First-principles data

rev-vdW-DF2 predicts that the band of the rock of CH3 bonded to N (mixed with the bend of OH bonded to Si; antisymmetric N-C stretch of CH3 bonded to N; the 3rd highest in wavenumber of 3 such; one mode per cell) at the reacting site after the step O-H* + Mo(NMe2)4 → O-Mo(NMe2)3* + HNMe2 on α-cristobalite SiO2(101) with 4.9 single silanols per nm² (1.6 nm² cell) (remark: such values missed their lab check in r2SCAN+rVV10; the product may have lower forms) has a harmonic wavenumber of 994 cm-1.